Calculated properties

Co4PdCu (P-6) (uniaxial [11-20] strain of +1.6%) was studied in SevenNet-l3i5 (machine-learned potential), where its volume equals 11.9 Å³/atom.

InAl2C (P63/mmc) was studied in DFT-PBEsol, where its volume equals 14.7 Å³/atom.

Sr2Pd2Ag (Immm) was studied in hybrid DFT (HSE06), where its volume equals 25.0 Å³/atom.

Within DFT (r2SCAN), Ni9AuSb2 (P4/mmm) is found to have a volume of 12.5 Å³/atom.

Within N12, Y5Ti3N8 (R-3m) is found to have a volume of 12.0 Å³/atom.

BaSb (Fm-3m) was studied in DFT-PBEsol, where its volume equals 42.0 Å³/atom.

Within HSE12s, Au7Cu (Fmmm) is found to have a volume of 17.0 Å³/atom.

Within GFN1-xTB (tight binding), TiPt2S2Se4 (P-3m1) (remark: doubtful: it relaxed to a cell whose proportions differ from the given one's by over 8%) is found to have a volume of 18.0 Å³/atom.

Cu7Cd (Fm-3m) (uniaxial [001] strain of +1.5%) was studied in GFN1-xTB (tight binding), where its volume equals 14.5 Å³/atom.

Within PET-OMat-S (machine-learned potential), SrNiPdSi (P63mc) is found to have a volume of 20.0 Å³/atom.

Within BEEF-vdW, Al2TaC2 (C2/c) is found to have a volume of 11.9 Å³/atom.

NpCo2Ge2 (I4/mmm) was studied in DFT (r2SCAN) (remark: doubtful: the cell isn't fully relaxed), where its volume equals 15.8 Å³/atom.

SnSi7C3Ge5 (R3m) was studied in DFT-PBEsol, where its volume equals 17.6 Å³/atom.

Within DFT (r2SCAN), NaLi3O4 (P1) (Cm ordered phase) (remark: doubtful: the cells may differ in a second way, such as a distortion that only some of them made, so their differences needn't come from the stated change) is found to have a volume of 10.1 Å³/atom.

Within DFT-PBEsol, VRuFe2 (P4/mmm) is found to have a volume of 11.7 Å³/atom.

Sc4W3S (Cmmm) was studied in DFT-PBEsol, where its volume equals 18.5 Å³/atom.